First-principles data

GFN1-xTB (tight binding) run on ordered AlP0.25As0.75 [No. 7] finished: bulk modulus = 68 GPa
r²SCAN run on NbZr3O8 [No. 47] finished: volume = 10.8 Å³ per atom
PET-OMat-S (machine-learned potential) run on cubic TaC, +1.5% biaxial strain in the (110) plane finished: energy relative to the unstrained cell = 8.831 meV/atom, mean in-plane stress, positive in tension = 8.221 GPa
PBE run on zinc-blende ZnS [No. 216], +1% biaxial strain in the (001) plane, other dimensions held finished: energy relative to the unstrained cell = 2.020 meV/atom, mean in-plane stress, positive in tension = 1.590 GPa
PBE run on bcc Ag finished: mean Fermi velocity = 13.70 10⁵ m/s, elastic constant C11 = 81.46 GPa, elastic constant C12 = 90.31 GPa, elastic constant C44 = 52.57 GPa
HSE06 run on Sr4As2O [I4/mmm], on the lattice of Ba4As2O finished: theoretical smallest direct gap = 1.436 eV
PBEsol run on CuCo2O2S2 [Imma], +1% uniaxial strain along [001], other dimensions held finished: mean distance to the nearest neighbour = 2.025 Å, shortest distance from Cu to its first shell of neighbours = 2.080 Å, longest distance from Cu to its first shell of neighbours = 2.242 Å
PBE run on Tl [P63/mmc], at 1.5 GPa finished: density = 11.45 g/cm³, change in volume = -4.717 % [experiment: Tl (hex, P63/mmc) at ambient pressure: density = 11.85 g/cm³]
TPSS run on AlVGe2 [No. 160], at 10 GPa finished: theoretical band gap = 0.00 eV
LDA run on MnCl2 [No. 12], -1% biaxial strain in the (001) plane finished: largest spin moment on one atom = 4.682 μB, energy relative to the unstrained cell = 1.091 meV/atom, mean in-plane stress, positive in tension = -0.862 GPa
LDA run on Sr2PbSnO6 [No. 123], at 4 GPa finished: lattice constant a = 5.762 Å, lattice constant c = 4.075 Å, density = 7.329 g/cm³, mean distance to the nearest neighbour = 2.184 Å, mean distance from the Pb site to its 6 nearest neighbours = 2.067 Å
LDA run on TiTa2NbC4 [Cmmm], -0.8% biaxial strain in the (001) plane finished: volume = 10.5 Å³ per atom
r²SCAN run on Ba2HfTiO6 [Fm-3m] (remark: doubtful: the cells may differ in a second way, such as a distortion that only some of them made, so their differences needn't come from the stated change) finished: theoretical band gap = 2.90 eV [experiment: BaHf0.5Ti0.5O3 (alloy, amorphous): optical gap = 4.6 eV (film, spectroscopic ellipsometry)]
LDA run on Ga3AlN3As [No. 156] finished: density of states within about 0.2 eV of the Fermi level = 0.160 states/eV per atom
PBE run on TaNbRu2 [P4/mmm] finished: elastic Debye temperature = 345.6 K
PBEsol run on CuZr [No. 8] finished: energy of formation = -0.15 eV per atom